Computed values

[HSE06-D3(BJ)//r²SCAN+rVV10] otherwise pristine GaAs(001)-(2×4)β2, reaction H2(g) + Cl* → H* + HCl(g) (exchange with a surface group; the molecule's H atom bonds to the surface group's Cl atom, and the rest of the molecule stays on the surface) at a surface Ga atom at the trench's edge, neighbouring As site occupied by H, cell area 2.55 nm² (remark: not checked against measurements): surface reaction barrier from the adsorbed reactant, E_act = 1.52 eV, apparent barrier referenced to separated reactants = 1.38 eV, activation energy of the reverse reaction starting from the adsorbed products = 0.86 eV, maximum uphill energy along the full pathway through desorption, from any state to any later one = 1.52 eV
[rev-vdW-DF2] Hf(HN(CH3)2)(NH2)Cp adsorbed on Hf/N-terminated HfN(100) (remark: the program warned about an electronic state): q_Bader(ads) = -0.04 e, adsorbate-induced work function change, one adsorbate per 1.54 nm² = -0.29 eV, top harmonic vibrational frequency of the adsorbed species = 3407 cm⁻¹
[ωB97M-V//r²SCAN+rVV10] fluorinated anatase TiO2(101) with an F coverage of 10.3 nm⁻², reaction Ti(hfac)2* + F* + Hhfac(g) → Ti(hfac)3* + HF(g) at a top Ti atom (originally bonded to 4 O and 2 F), A = 1.16 nm² per surface cell (remark: not checked against measurements; a state may be metastable; crowded by its periodic images; the last uptake includes an O atom's return to its site): reaction energy of ligand uptake = 0.28 eV
[r2SCAN meta-GGA] melt-quenched amorphous InGaZnO4 (quench rate 270 K/ps), Zn atom (bonded to 4 O; 3.84 Å from the defect) at an O vacancy holding two H (charge 0; as two H on metals; the missing O was bonded to 2 In and 2 Ga; nearest metals Ga at 1.8 Å, In at 2.1 Å, Ga at 2.4 Å, In at 2.5 Å and In at 3.6 Å) (remark: such values missed their lab check; a learned potential made the glass): electric quadrupole interaction constant C_Q(⁶⁷Zn) = -19.3 MHz, electric field gradient asymmetry parameter = 0.85
[r2SCAN meta-GGA] asymmetric 41.0° grain boundary (1 -11 7)/(3 -3 1) (Σ57) in fcc Rh: excess volume per unit area = 0.34 angstrom, minimum Rh-Rh distance = 2.35 angstrom
[HSE06 hybrid DFT] interstitial H near the interface of HfO2/SiO2 on Si(110), 0.1 Å into the amorphous SiO2 from interface 3, the second interface of SiO2 with HfO2, bonded to 1 O at charge +1, bonded to 2 Hf at charge -1 (remark: one site in one model): net spin magnetic moment in charge state 0 = 1 μB, IAO charge on the hydrogen atom (q = 0) = 0.02 e, largest Hirshfeld atomic magnetic moment, on H, in charge state 0 = 0.65 μB
[transition-state theory on r²SCAN+rVV10] fluorinated silica glass (SiOF) at 7 at.% F (simulated as Si36F8O68), reaction Si-O + NH3 → Si-NH2 + H-O of one molecule with one Si-O bond, attack at the Si of one SiO4 unit, 1.62 Å bond taken as typical, leaving O shared by 2 Si with a bridging angle of 141° (remark: not checked against measurements; the glass is a bond-switching model; may be several orders of magnitude too high; no tunnelling or back reaction): log10 of the rate constant in s⁻¹ from the pre-reaction complex at 25 °C = -21.6, log10 of the reaction rate per bond in s⁻¹ at 25 °C, in equilibrium with the gas at 1 bar = -21.6
[optB88-vdW//r²SCAN+rVV10] amorphous Si3N4 with 4.3 NH2 and 4.3 NH per nm², methanethiol adsorbed, 1.16 nm² cell (remark: not checked against measurements; one patch of a glass that a learned potential made; the slab has a lower form): adsorption energy of the intact molecule, negative when bound = -0.67 eV
[LAK on r²SCAN geometries] amorphous In-Zn mixed oxide with a molar In-to-Zn ratio of 1:1, Zn atom (bonded to 4 O; 2.69 Å from the defect) at interstitial H (charge -1; as a hydroxyl; nearest metals In at 2.6 Å, Zn at 2.6 Å, In at 2.6 Å, Zn at 2.7 Å and In at 2.9 Å) (remark: such values missed their lab check; a learned potential made the glass; it may ionize in a larger cell; metals trap two of the electrons, and in HSE06 such forms are almost never as stable as charge +1): electric quadrupole interaction constant C_Q(⁶⁷Zn) = 24.3 MHz
[r2SCAN meta-GGA] hexagonal lanthanum oxide [P-3m1, No. 164], Si substituting for La (SiLa), net charge -1 e: average Bader charge of 2 O atoms 3.9 Å from the defect center = -1.36 e, Bader charge on a single La atom at 3.9 Å from the defect centre = 2.10 e, average Bader charge of 2 La atoms 4.0 Å from the defect center = 2.10 e
[r2SCAN meta-GGA] amorphous In-Ga-Zn-O (In:Ga:Zn = 2:1:2), O atom (bonded to 2 In and 1 Zn; 3.45 Å from the defect) at an O vacancy (charge +2; the missing O was bonded to 3 In and 1 Zn; nearest metals In at 2.1 Å, Zn at 2.1 Å, In at 2.3 Å, In at 2.7 Å and In at 3.3 Å) (remark: not checked against measurements; a learned potential made the glass; without the cell's charged background, about 0.2 eV higher per unit of positive charge; with the core hole its sign may differ): initial-state ΔBE(O 1s) vs. the O mean in the defect-free film = -0.28 eV, ΔEB(O 1s, initial state) with respect to the same site in the defect-free cell = 0.36 eV
[r²SCAN-D4//ωB97X-D3(BJ)] polar dissociation of an isolated WHF2 molecule to WHF⁺ and F⁻ by electron impact (remark: not checked against measurements; a ground state's spin is unsure): minimum energy thermochemically required for the reaction at 0 K = 10.94 eV
[PBEsol ΔSCF on r²SCAN geometries] baddeleyite (zirconia), C–H complex (C_{O}–H_{i}), charge +1, on the O site with 3 Zr at 2.05 to 2.16 Å, atom: C with 1 H at 1.09 Å, 1 O at 1.50 Å and 3 Zr at 2.20 to 2.83 Å, part of the defect (remark: such values missed their lab check; less sure, as charge may have moved towards the hole): C 1s XPS chemical shift vs. interstitial C (q = +4) = -7.89 eV
[r²SCAN on r²SCAN+rVV10 geometries] α-cristobalite SiO2(101) with 4.9 single silanols per nm², Zr atom (in C9H24N3Zr; bonded to 3 N, and to 2 O of the surface) of the adsorbed product of the step O-H* + Zr(NEtMe)4 → O-Zr(NEtMe)3* + HNEtMe, coverage 0.61 per nm² (remark: the product may have lower forms): ground-state Bader charge of Zr = 2.44 e, Bader charge on Zr in the core-hole state, including the charge of the hole = 2.39 e, screening electrons gained by the adsorbate with the core hole (Bader count, which overstates charge transfer) = 0.21
[RPBE on rescaled rev-vdW-DF2 geometries] subsurface interstitial O under the Si-terminated C54-TiSi2(111) surface, axes a < b < c, 1.5 O atoms/nm², most stable site up to 2.15 Å deep (remark: the same calculation in rev-vdW-DF2 missed its lab check on pure metals; the clean surface is partly reconstructed): absorption energy (O referenced to gas-phase H2O − H2, negative = exothermic) = 1.16 eV, relative energy (on-surface oxygen taken as zero) = 1.98 eV
[CCSD(T)//ωB97X-D3(BJ)] the gas-phase ligand exchange SiHCl3 + Al(C2H5)3 → SiHCl2CH2CH3 + Al(C2H5)2Cl (remark: not checked against measurements): heat of reaction ΔH at 298 K = -105.0 kJ/mol
[r²SCAN+rVV10] rutile TiO2–HfO2 with (101) superlattice ordering, stacking: 2/1 cation planes, applied stress: none, space group: P21/c, reference axes: ideal rutile cell (remark: not checked against measurements; the rutile cell can't hold a distortion that may lower it): lattice parameter along the a axis = 4.654 angstrom, unit cell parameter b = 4.672 angstrom, length of lattice vector c = 3.045 angstrom, Vf.u. = 33.10 Å^3, maximum lattice angle deviation from 90° = 0.2 deg
[binary-encounter-Bethe (BEB) theory on Hartree-Fock orbitals with an ωB97M-V threshold] gaseous AlCl2(NHMe), name: dichloro(methylamido)aluminium (remark: not checked against measurements): peak electron-impact TICS = 13.6 Å², electron ionization (EI) cross-section peak energy = 72 eV
[PBEsol on r²SCAN geometries] added Sn atom in a-Ru37Ta37N26, optimized from starting points in the largest free-volume pockets, avg. over sites (remark: not checked against measurements; a learned potential made the glass): solution energy relative to bulk Sn = 1.53 eV
[transition-state theory on CCSD(T)//PBE0-D3(BJ)] gas-phase reaction SnEt2 → SnHEt + C2H4 (remark: not checked against measurements; the saddle lies below the separated products): base-10 logarithm of the high-pressure limiting rate constant (in s⁻¹) at 200 °C = 3.4, base-10 logarithm of the high-pressure limiting rate constant (in s⁻¹) at 300 °C = 5.1, base-10 logarithm of the high-pressure limiting rate constant (in s⁻¹) at 400 °C = 6.4
[RPBE on r²SCAN+rVV10 geometries] a shorted capacitor of polar (Pca21) Hf0.5Zr0.5O2 (001) between Cu(111) electrodes, 8 cation planes thick, ordered alloy, fcc Cu strained to fit the film, abrupt single-domain model, polarization counted from cubic fluorite (remark: not checked against measurements): out-of-plane electric field Ez inside the film (negative if antiparallel to P) = 2.5 MV/cm
[RPBE//r²SCAN+rVV10] amorphous HfOF2, ligand transfer F* + SiCl4 → Cl* + SiFCl3, which hands Cl to a top Hf atom (originally bonded to 6 F), 1.39 nm² cell (remark: not checked against measurements; one site of one small amorphous model): pre-reaction adsorption energy, negative for a bound state = 0.70 eV, overall reaction energy, separated reactants to separated products = -0.04 eV, energy of the adsorbed product state with respect to the separated reactants = 0.13 eV, ΔE_des of the gaseous product = -0.17 eV, ΔE_rxn (separated reactants → separated products, lowest-energy surface configuration found) = -0.16 eV
[r²SCAN+rVV10] Si2N2O with an amorphous structure, reaction Si-N + HBr → Si-Br + H-N of one molecule with one Si-N bond, at one 1.72 Å bond picked for a low transition state, with the attacked Si bonded to 1 O and 3 N, and the leaving N to 3 Si at angles of 87° and 122° to the bond, with the molecule beside it, before it reacts (remark: a learned potential made the glass): d(Si–N) between the attacked and leaving atoms = 1.71 angstrom, distance of the molecule's bromine atom from the attacked silicon atom = 3.30 angstrom, d(Br_molecule–H_transferred) = 1.43 angstrom, distance d(N–H) between the leaving and transferred atoms = 3.56 angstrom
[PBE0-D3(BJ)//ωB97X-D3(BJ)] gaseous IrCp(chd), name: (1,3-cyclohexadiene)(cyclopentadienyl)iridium (remark: not checked against measurements): vertical ionization energy = 7.14 eV, adiabatic ionization energy (AIE) = 6.69 eV
[r²SCAN-D4//PBE0-D3(BJ)] gas-phase reaction Ti(NHtBu)(NMe2)3 → Ti(NH2)(NMe2)3 + Me2C=CH2 (remark: not checked against measurements): Δ‡H at 298 K (one step) = 268.2 kJ/mol
[ωB97X-D3(BJ)] gaseous TaCl5(OH2)⁻, doublet, anion of: aquapentachlorotantalum: Hirshfeld charge on Ta = 0.38 e, lowest Hirshfeld (stockholder) charge at any one chlorine centre = -0.35 e, most positive Hirshfeld charge on a single Cl atom = -0.26 e, Hirshfeld charge on the aqua ligand = 0.13 e, unpaired spin population on tantalum from Hirshfeld analysis = 0.78, lowest Hirshfeld spin population on a single Cl atom = 0.01
[r2SCAN meta-GGA] β-gallium oxide, v_{Ga}-mediated Ge_{Ga} diffusion, path: the lowest for long-range travel along one line, charge -2 (remark: not checked against measurements): migration barrier at a hydrostatic volumetric strain of -1.5% = 2.820 eV, migration barrier at a hydrostatic volumetric strain of +1.5% = 2.905 eV, diffusion barrier at -2% equibiaxial strain in the (001) plane = 2.871 eV, diffusion barrier at +2% equibiaxial strain in the (001) plane = 2.689 eV, migration energy at -1% strain under uniaxial stress along [100] = 2.751 eV, migration energy at +1% strain under uniaxial stress along [100] = 2.946 eV
[r2SCAN meta-GGA] amorphous In-Ga-Zn-O (In:Ga:Zn = 2:3:1), O atom (bonded to 1 Ga and 2 Zn; to 2 Ga and 1 Zn without the defect; 2.83 Å from the defect) at interstitial H (charge -1; as H on metal; nearest metals Ga at 1.5 Å, Ga at 1.9 Å, Ga at 3.1 Å, Ga at 3.6 Å and In at 3.8 Å) (remark: such values missed their lab check; a learned potential made the glass; usually not the lowest form at this charge; includes a lasting rearrangement of the glass; the sign means little, as η is near 1): ¹⁷O quadrupolar coupling constant C_Q = -4.21 MHz, electric field gradient asymmetry parameter = 0.97
[HSE06 hybrid DFT] wurtzite GaN with 16.7% Ca and 16.7% Si on the cation sublattice, zero stress, one Ga32Ca8Si8N48 special quasirandom structure (SQS) (remark: not checked against measurements): longitudinal acoustic velocity along c (open circuit) = 7.53 km/s
[ωB97M-V//ωB97X-D3(BJ)] intermediate of the gas-phase ligand exchange Al(CH3CH(CH3)O)(CH3)2 + AlH3 → AlH(CH3CH(CH3)O)(CH3) + AlH2(CH3), singlet state, after bond formation but before bond cleavage (remark: not checked against measurements): relative enthalpy ΔH at 298 K (isolated reactants taken as zero) = -102.2 kJ/mol
[DFT-LDA] perovskite SrTiO3 with 1 Ti replaced by Zr in a supercell of 4 formula units, (001)-oriented film under -2% biaxial strain, space group P4, pseudocubic setting with a ≤ b (remark: not checked against measurements; for one orientation of the dopants; the cell is polar, so this may be a frozen ferroelectric's response; omits the quantum motion that keeps real SrTiO3 non-polar; includes local shifts around the defects): P_ion (formal charges) = 10.8 μC/cm²
[rev-vdW-DF2//r²SCAN+rVV10] clean Cu(111) surface, reaction Ru(EtCp)2 → C14H17Ru* + H* (by C-H scission; Ru(EtCp)2 = bis(ethylcyclopentadienyl)ruthenium) at a full inhibitor layer of HCOOH (bound by HCOOH → CHO2* + ½ H2; 6.7 per nm²), slab cell with a surface area of 1.48 nm² (remark: not checked against measurements; an unconfirmed saddle; the inhibitors move aside, over an unknown barrier): transition-state energy referenced to the reactants at infinite separation = 1.86 eV, ETS − EIS, with the adsorbed state as initial state (IS) = 2.71 eV, shift of the transition-state energy by the inhibitor, inhibited less uninhibited surface, each at its best site = 1.52 eV